Computed values

r²SCAN gives K2Be2O3 (space group No. 14) an energy of formation of -2.3 eV/atom. r2SCAN+U fit to orders predicts that Ni2Mn3O8 (space group C2/m) (transition: Curie) has a mean-field Curie temperature by the fit to orders of 262 K, a Curie-Weiss temperature by the fit to orders of -127 K, a magnon bandwidth by the fit to orders of 70 meV and a spin-wave stiffness by the fit to orders of 235 meV Å². r2SCAN+rVV10 predicts that KMnIn2Cl5 (space group No. 123) has a net moment of 0.0 μB/atom. HSE gives Na6Si2O7 (space group No. 2) a calculated least direct gap of 5.30 eV. r2SCAN+rVV10 gives YAuO2 (space group No. 166) a net moment of 0.0 μB/atom. r2SCAN+rVV10 predicts that CsKH2 (space group P63/mmc) has a net moment of 0.0 μB/atom. r2SCAN0 predicts that ScInF6 (space group No. 225) has a volume of 17 Å³/atom. GGA-PBE gives GdFe4Ga2Al6 (space group No. 71) a volume of 15 Å³/atom. r2SCAN+rVV10 predicts that NaBe4O2NF2 (space group No. 166) has a net moment of 0.0 μB/atom. r²SCAN predicts that Pt2TlBi (space group No. 187) has a net moment of 0.0 μB/atom. r2SCAN, on the structure from r2SCAN, of the electrons alone, at long wavelengths gives sulvanite Cu3NbSe4 a refractive index in r2SCAN of 2.636 and a birefringence in r2SCAN of 0.000. r²SCAN predicts that MgHg2Cl6 (space group No. 12) has an energy of formation of -1.2 eV/atom.